Q: What does LDA give for MgZn₃Se₂Te₂ (space group P3m1, trigonal) (-2.4% isotropic strain within the (0001) plane)?
A: The E_strained − E_unstrained is 11.20 meV/atom and the mean in-plane normal stress in the tension-positive convention is -2.765 GPa.